Calculated properties

Crystal & Space group & Functional & Formation enthalpy [eV atom⁻¹] & experiment \\
\hline
HfMoMn$_{4}$Al$_{2}$ & P4/mmm, #123 & DFT-r2SCAN & -0.17 & - \\
Al$_{2}$TiO$_{5}$ & C2/c, #15 & DFT-r2SCAN & -3.29 & Al2TiO5 (Cmcm): formation enthalpy = -629.9 kcal/mol (298 K) \\
CeTaN$_{3}$ & Pnma, #62 & r2SCANh & -1.53 & - \\
Cu$_{4}$Fe$_{2}$O$_{5}$ & C2, #5 & DFT-HSE06 & -0.99 & - \\
Nb$_{2}$Si & Pnma, #62 & DFT-r2SCAN & -0.65 & - \\
SnGe$_{2}$O$_{5}$ & P$\bar{3}$, #147 & r2SCAN+rVV10 & -1.77 & - \\
LaCu3O6 & P-1 & DFT-r2SCAN & -1.39 & - \\
CuS$_{2}$ & P2/m, #10 & r2SCAN+rVV10 & -0.18 & - \\
CaY$_{2}$HfSe$_{6}$ & Imma, #74 & DFT-r2SCAN & -2.00 & - \\
Fe$_{3}$VO$_{6}$ & Ibca, #73 & r2SCAN+U & -1.88 & - \\
SrCaThTe$_{4}$ & P2/m, #10 & r2SCAN+rVV10 & -1.70 & - \\
LaGaO$_{3}$ & P2$_{1}$/m, #11 & DFT-r2SCAN & -2.91 & - \\
FeSbO4 & P21/c & r2SCAN+U & -1.70 & - \\
ZnPdScF$_{7}$ & P$\bar{1}$, #2 & DFT-r2SCAN & -2.88 & - \\
MnGeTe$_{3}$ & R$\bar{3}$, #148 & DFT-r2SCAN & -0.27 & - \\
Zr$_{2}$RuO$_{6}$ & Pbcn, #60 & DFT-r2SCAN & -2.77 & - \\
BaSnNbN3 & P212121 & DFT-r2SCAN & -0.86 & - \\
KNiMoO4F & C2/c & DFT-r2SCAN & -2.14 & - \\
TiSi$_{2}$O$_{5}$ & P1, #1 & DFT-r2SCAN & -2.91 & - \\
TbH3 & P213 & DFT-r2SCAN & -0.66 & - \\
Y2ZrGeSe6 & P2/c & r2SCAN+rVV10 & -1.59 & - \\
ZnInTe & Pmm2, #25 & r2SCAN+rVV10 & -0.25 & - \\
MnFeO(PO$_{4}$) & C2/c, #15 & r2SCAN+U & -2.19 & - \\
La2Ge2VN5 & C2 & DFT-r2SCAN & -0.85 & - \\